First-principles data

## Nb2N (P-31m), dissolved Cu, rich limits set by the pure elements or spontaneous vacancies, ignoring other compounds
optB86b-vdW on r2SCAN geometries results
remark: the same calculation in r2SCAN missed its lab check
activation energy for Nb-vacancy-mediated diffusion at equilibrium under Nb-rich conditions, referenced to the most stable site: 5.68 eV
N-rich equilibrium activation enthalpy of diffusion via V_Nb, with its most stable site as the zero of energy: 4.10 eV